Simulation summary

According to r2SCAN+rVV10, S substituting for O (SO) (site 2 of 3) in α-BaZrP2O8 (substituted fraction x = 1/32) has a substitution energy of 2.8 eV.
At the r²SCAN level, PdNi3 (P4/mmm) shows a density of states within about 0.2 eV of the Fermi level of 1.234 states/eV per atom, a mean Fermi velocity of 2.925 10⁵ m/s, a spin polarisation near the Fermi level of -73.76 % and a largest spin moment on one atom of 0.774 μB.
At the PBEsol level, Ir2Ag3PtNi2Al8 (Amm2) shows a volume of 14 Å³/atom.
According to PBEsol, the RbTlAu2I4(010) surface (I222) (thickness t = 12.8 Å) has a surface energy of 0.1 J/m2.
According to HSE06, B2 WMo (Pm-3m) has a density of states within about 0.4 eV of the Fermi level of 0.361 states/eV per atom.
According to PBEsol, neutral interstitial Mn (Mn_i) in MgMnTeO6 (P312) (27-site supercell, all Δμ = 0 relative to the elemental phases) (remark: not the ground state) has a formation energy of -1.0 eV.
According to PBEsol, Si3C (Cmcm) has a density of states within about 0.2 eV of the Fermi level of 0.192 states/eV per atom.
According to LDA, the Hf4TiC2N3(001) surface (Immm) (thickness t = 7.9 Å) has a work function of 3.6 eV.
According to r²SCAN, MgHg3Te4 (R3m) has a lattice constant a of 4.638 Å, a lattice constant c of 45.18 Å, a density of 6.726 g/cm³, a mean distance to the nearest neighbour of 2.829 Å and a shortest distance between two atoms of 2.806 Å.
According to DD-r2SCANH, Bi substituting for As (BiAs) (next to 1 Al, 1 Ga and 2 In) in InGaAlAs3 (C2) (substituted fraction x = 1/18) has a theoretical widest gap near the Fermi level of 1.186 eV and a theoretical gap between filled and empty levels of 1.186 eV.
According to HSE06, Y4Co4InGa (P4/m) (remark: doubtful: it relaxed to a cell whose proportions differ from the given one's by over 8%) has a longitudinal speed of sound in a polycrystal of 4.410 km/s, a transverse speed of sound in a polycrystal of 2.608 km/s and an elastic Debye temperature of 312.1 K.
According to r²SCAN, the CaRuP(101) surface (P4/nmm) (thickness t = 10.4 Å) has a density of states within about 0.2 eV of the Fermi level of 0.668 states/eV per atom.